| crystal | symmetry | system | functional | result |
|---|---|---|---|---|
| NiPtFe2 | P4/mmm | 1 + 1 superlattice | MS2 | magnetization M 1.68 μ_B/atom |
| CuNi | P4/nmm, tetragonal | 2 + 2 superlattice | DFT-PBE | orientation-averaged ρλ product 7.414 10⁻¹⁶ Ω m²; ρλ perpendicular to the c-axis 6.697 10⁻¹⁶ Ω m²; ρλ product along [001] 9.434 10⁻¹⁶ Ω m² |
| GaS | - | sheet, two layers, turned 180°, S over a hollow | rev-vdW-DF2 | E_vac − E_VBM 6.11 eV |
| La2Pt2SiGe | Imm2 | 1 + 1 superlattice | DFT (r2SCAN) | formation energy -1.25 eV/atom |